crystal; symmetry; case; method; substitutional energy [eV]
Al6P4AsSb; Cm; Si_P center (site 2 of 4), 1 in 12; PET-OMat-S+D3(BJ) (machine-learned potential); 2.04